First-principles data

r²SCAN predicts that Al3NbZr2Hf in No. 187 has a volume per atom of 18.7 Å3/atom. r²SCAN gives BaPtAs in P-6m2 a crystallographic density D_x of 8.65 g/cm³, a formation energy ΔE_cp relative to the most competing phases of 21 meV per atom, a cohesive energy E_c of 4.66 eV per atom and a DOS at the Fermi level of 0.55 per eV per atom.